DFT results

compound; system; method; remark; Ta 4f7/2 core-level binding energy relative to EF (calibrated against one experimental peak) [eV]
clean cubic TaN(100) in a distorted geometry; "surface Ta atom (bonded to 5 N, and to Cl of the adsorbate; 0.6 Å below the adsorbate-free surface's top heavy atom; one of 3 alike) beside reacted InCl3 (split into Cl2In (on Ta) and Cl (on Ta)), surface coverage 0.65 nm⁻²"; r2SCAN ΔSCF on r2SCAN+rVV10 geometries; "its lab check passed, but had no case like this; the thin slab distorts; the surface is metastable, as it has a lower form; the slab is probably too thin, so it may be 0.4 eV off; its calibration, in a metal, may not carry over; other products may be lower"; 24.09